Formula	Symmetry	Theory	Result
Sc₅Si₆	Cmmm	r²SCAN	mass per unit volume 3.34 g/cm3; E_hull (compound itself excluded from the hull) 29 meV/atom; E_coh 5.14 eV/atom; DOS at the Fermi level 0.37 per eV per atom
Zr₂Fe₂Co₁₅	R3̄m	r²SCAN	mass per unit volume 8.48 g/cm3; E_hull (compound itself excluded from the hull) 55 meV/atom; E_coh 4.91 eV/atom; DOS at the Fermi level 0.76 per eV per atom
YZr₂N₃	P3̄m1	DFT-LDA	mass per unit volume 7.08 g/cm3; E_hull (compound itself excluded from the hull) 4 meV/atom; DOS at the Fermi level 0.26 per eV per atom
Sc4TiN5	I4/m	r²SCAN	mass per unit volume 4.54 g/cm3; E_hull (compound itself excluded from the hull) 7 meV/atom; E_coh 6.60 eV/atom; DOS at the Fermi level 0.17 per eV per atom
SnGeO₄	I4₁md	r²SCAN	mass per unit volume 6.60 g/cm3; E_hull (compound itself excluded from the hull) 50 meV/atom; E_coh 4.88 eV/atom
Zr3Ni2Ge3	Cmcm	r²SCAN	mass per unit volume 7.73 g/cm3; E_hull (compound itself excluded from the hull) 31 meV/atom; E_coh 5.58 eV/atom; DOS at the Fermi level 0.50 per eV per atom
TiTaSb	I4/mmm	DFT-LDA	mass per unit volume 10.50 g/cm3; E_hull (compound itself excluded from the hull) 26 meV/atom; DOS at the Fermi level 0.59 per eV per atom
Pt₃In₂Bi	P6/mmm	r²SCAN+rVV10	mass per unit volume 13.41 g/cm3; E_hull (compound itself excluded from the hull) 208 meV/atom; E_coh 4.66 eV/atom; DOS at the Fermi level 0.79 per eV per atom
RaLaAuS₃	Cmcm	r²SCAN+rVV10	mass per unit volume 6.89 g/cm3; E_hull (compound itself excluded from the hull) 18 meV/atom; E_coh 5.02 eV/atom
KYSe2	R-3m	r²SCAN+rVV10	mass per unit volume 4.16 g/cm3; E_coh 4.73 eV/atom
CuMnInSe₃	C222₁	r²SCAN+rVV10	mass per unit volume 5.36 g/cm3; E_hull (compound itself excluded from the hull) 12 meV/atom; E_coh 3.71 eV/atom
AgHg₂InTe₄	I4̄2m	GGA-PBEsol	mass per unit volume 6.98 g/cm3; E_hull (compound itself excluded from the hull) 0 meV/atom; DOS at the Fermi level 0.00 per eV per atom
Ag2HgGeSe2S2	P1	r²SCAN+rVV10	mass per unit volume 6.18 g/cm3; E_hull (compound itself excluded from the hull) 14 meV/atom; E_coh 3.09 eV/atom
Nd₅AgSe₈	I4̄	r²SCAN+rVV10	mass per unit volume 6.91 g/cm3; E_hull (compound itself excluded from the hull) 20 meV/atom
TlHf3N2	P63/mmc	r²SCAN	mass per unit volume 14.06 g/cm3; E_hull (compound itself excluded from the hull) 72 meV/atom; E_coh 6.39 eV/atom; DOS at the Fermi level 0.44 per eV per atom
Pd₆Te	R3̄m	r²SCAN+rVV10	mass per unit volume 11.60 g/cm3; E_hull (compound itself excluded from the hull) 40 meV/atom; E_coh 4.32 eV/atom; DOS at the Fermi level 0.66 per eV per atom